1. Nd<sub>6</sub>O<sub>7</sub>Se<sub>2</sub> (space group #164), (01-13)-oriented surface: DFT (r2SCAN) (remark: 4f levels left out) ionization energy 4.56 eV
2. Li8Hf7N12 (space group C2/m), (001) surface: DFT (LDA) ionization energy 2.46 eV
3. GaKSe<sub>2</sub> (space group #140), (110)-oriented surface: r2SCAN+rVV10 ionization energy 3.43 eV
4. Cu<sub>3</sub>O<sub>4</sub> (space group #14), (21-1)-oriented surface: r2SCAN+U+rVV10 ionization energy 5.80 eV
5. dibarium ferrite (space group #123), (102)-oriented surface: DFT (r2SCAN) ionization energy 4.26 eV
6. alpha-copper(II) orthovanadate, (001)-oriented surface: r2SCAN+U+rVV10 ionization energy 7.27 eV
7. Al<sub>2</sub>CuLiO<sub>4</sub> (space group #164), (01-12)-oriented surface: DFT (r2SCAN) ionization energy 4.37 eV
8. Al2CO (space group I-42d), (110) surface: DFT (r2SCAN) ionization energy 5.12 eV
9. Al<sub>2</sub>Cu<sub>2</sub>Ca<sub>3</sub>O<sub>5</sub>S<sub>2</sub> (space group #139), (105)-oriented surface: DFT (r2SCAN) ionization energy 2.90 eV
10. K3Bi2V3O12 (space group C2/c), (010) surface: DFT (r2SCAN) ionization energy 5.34 eV
11. monoclinic gallium telluride (space group #12), (20-1)-oriented surface: r2SCAN+D4 ionization energy 5.17 eV; vs experiment: GaTe (C2/m): ionisation energy = 4.95 eV
12. WSi<sub>2</sub>P<sub>4</sub> (space group #160), (0001)-oriented surface: DFT (r2SCAN) ionization energy 5.20 eV
13. NaRbGe<sub>2</sub>O<sub>5</sub> (space group #14), (010)-oriented surface: DFT (r2SCAN) ionization energy 5.57 eV
14. In<sub>2</sub>ZnAs<sub>2</sub>Te (space group #156), (11-20)-oriented surface: r2SCAN+rVV10 ionization energy 5.19 eV
15. LaSiTe3 (space group R-3), (0001) surface: DFT (r2SCAN) ionization energy 6.20 eV
16. VBa<sub>2</sub>KO<sub>5</sub> (space group #140), (100)-oriented surface: DFT (r2SCAN) ionization energy 3.39 eV
17. Ti<sub>3</sub>SrO<sub>7</sub> (space group #11), (100)-oriented surface: DFT (r2SCAN) ionization energy 5.52 eV
18. wurtzite ZnS (space group P63mc), (11-20) surface: DFT (r2SCAN) ionization energy 6.37 eV; vs experiment: ZnS (phase not stated): ionisation energy = 7.5 eV (photothreshold)
19. weberite-type Ag<sub>2</sub>Te<sub>2</sub>O<sub>7</sub>, (100)-oriented surface: DFT (r2SCAN) ionization energy 5.17 eV
20. SnLiNaTe<sub>2</sub> (space group #62), (101)-oriented surface: r2SCAN+rVV10 ionization energy 4.59 eV
21. WAlO<sub>4</sub> (space group #12), (20-1)-oriented surface: DFT (r2SCAN) ionization energy 5.73 eV
22. W<sub>4</sub>In<sub>3</sub>Se<sub>11</sub> (space group #147), (0001)-oriented surface: r2SCAN+rVV10 ionization energy 5.40 eV
23. Au<sub>2</sub>YCa<sub>2</sub>O<sub>4</sub>Cl (space group #164), (0001)-oriented surface: DFT (r2SCAN) ionization energy 6.64 eV
24. Sc3RuBr4 (space group P21/m), (100) surface: r2SCAN+rVV10 ionization energy 4.86 eV